DFT results

| Compound | Symmetry | System | Method | Remark | Result |
|---|---|---|---|---|---|
| Ba2Ag2SeTeBr2 | P4mm | - | HISS+SOC | - | effective mass of electrons 0.35 mₑ |
| rhombohedral In$_2$Al$_2$PSb$_3$ | R3m | - | DFT (r2SCAN) | - | lattice constant a 4.375 angstrom; length of lattice vector c 43.14 angstrom; mass per unit volume 4.735 g/cm3; avg. NN distance r$_{NN}$ 2.621 angstrom |
| HgZn4SSe4 | R3m | +0.5% biaxial strain in the (10-10) plane | DFT (r2SCAN) | - | strain energy per atom 0.400 meV per atom; mean in-plane stress σ$_∥$ (positive = tensile) 0.545 GPa |
| tetragonal Na$_2$GeN$_2$ | I4/mmm | (100) plane strained biaxially by -0.75% | HSEsol | - | cell volume per atom 15.8 A^3/atom |
| monoclinic Sn$_2$Si$_3$Ge$_3$ | Pm | - | DFT (r2SCAN) | - | mass per unit volume 4.549 g/cm3; avg. NN distance r$_{NN}$ 2.471 angstrom; lattice constant a 7.114 angstrom; b lattice parameter 4.108 angstrom; length of lattice vector c 7.144 angstrom; conventional-cell β 109.4 ° |
| ScAlO3 | P21/m | +3% biaxial strain in the (100) plane, other dimensions held | hybrid DFT (HSE06) | - | computed band gap E$_g$ 6.34 eV |
| BeCu2SnSe2S2 | C2 | - | DFT (PBEsol) | doubtful: the gap is so narrow that the bands may be inverted | m$_h$* (harmonic average over directions) 0.175 mₑ |
| tetragonal CsRbGeCl$_4$ | I4mm | - | DFT (PBEsol) | - | Debye temperature from elastic constants 176.4 K |
| monoclinic TiZnGa$_2$ | C2/m | - | DFT (r2SCAN) | - | mean density of states in a window of roughly ±0.4 eV centred on E$_F$ 0.283 states/eV per atom |
| tetragonal Li$_2$InGaSe$_4$ | I$\bar{4}$ | uniaxial [001] strain of +2% | DFT (r2SCAN) | - | lattice constant a 5.880 angstrom; length of lattice vector c 11.52 angstrom; mass per unit volume 4.288 g/cm3; avg. NN distance r$_{NN}$ 2.475 angstrom; distance from lithium to the closest atom in its first coordination shell 2.537 angstrom; maximum distance from Li to its first-shell neighbors 2.566 angstrom |
| monoclinic CsNaZnO$_2$ | C2/c | - | r2SCAN-L | - | formation energy per atom -1.47 eV per atom |
| monoclinic KMgCuS$_2$ | P2/c | under 4.5 GPa | DFT (r2SCAN) | - | wavenumber of the lowest-lying optical phonon at the Brillouin zone centre (negative if imaginary) 24.25 cm^-1 |